Calculated properties

r2SCAN meta-GGA run on covellite CuS (space group P63/mmc), (0001) surface, 13.7 Å film finished: work function = 3.74 eV